| Formula | Symmetry | Case | Theory | Remark | Result |
|---|---|---|---|---|---|
| trigonal Sr₃Ga₃Ge₂SbO₁₄ | P321 | +3% biaxial strain in the (0001) plane, other dimensions held | GW (G₀W₀@r2SCAN) | - | calculated lowest direct bandgap 5.333 eV |
| monoclinic In₃AsS₃ | Cm | +4.5% uniaxial strain along [001] | DFT-HSE06 | - | calculated lowest direct bandgap 0.981 eV; strain energy per atom 8.686 meV/atom; σ (uniaxial, tension positive) 2.187 GPa |
| tetragonal ordered Cs₀.₅Rb₁.₅Se | P4̄m2 | - | r2SCAN+D3(BJ) | - | calculated lowest direct bandgap 2.158 eV |
| monoclinic MgV₂O₆ | C2/m | - | MS-PBEl | doubtful: this method may have relaxed the cell to another structure than the given one | calculated lowest direct bandgap 3.096 eV |
| MgCd2HgSe4 | I-42m | +1.2% biaxial strain in the (001) plane | DFT-HSE06 | - | calculated lowest direct bandgap 1.480 eV; strain energy per atom 1.140 meV/atom; average in-plane stress (tensile positive) 0.532 GPa |
| cubic Zn₆HfO₈ | Fm3̄m | - | optPBE-vdW | - | calculated lowest direct bandgap 1.106 eV |
| In2Br4ICl | Cm | on the lattice of Sc2Br4ICl | r2SCAN+D3(BJ) | - | calculated lowest direct bandgap 2.850 eV |
| monoclinic ordered K₀.₅Na₀.₅AgC₂N₂ | P2/m | at 2 GPa | DFT (LDA) | - | calculated lowest direct bandgap 2.234 eV |
| trigonal CaZn₇O₈ | P3m1 | +0.75% biaxial strain in the (10-10) plane | DFT-PBEsol | - | calculated lowest direct bandgap 1.000 eV |
| rhombohedral ordered AlP₀.₂₅As₀.₅Sb₀.₂₅ | R3m | at 6 GPa | DFT-r2SCAN | - | calculated lowest direct bandgap 1.282 eV |
| trigonal Ba₃S₂Se | P3̄m1 | - | DFT-r2SCAN | - | calculated lowest direct bandgap 2.614 eV |
| CsKSbH | P3m1 | - | rSCAN | - | calculated lowest direct bandgap 1.430 eV |
| W3MoSe2Te6 | P3m1 | - | r2SCAN+rVV10 | - | calculated lowest direct bandgap 0.368 eV |
| rhombohedral La₆MoO₁₂ | R3̄ | at 2 GPa | DFT-HSE06 | - | calculated lowest direct bandgap 3.742 eV |
| Na3PO4 | I-42m | - | M08-SO | - | calculated lowest direct bandgap 8.359 eV |
| monoclinic Rb₂GeF₂Cl₄ | C2/m | - | DFT-HSE06 | - | calculated lowest direct bandgap 4.747 eV |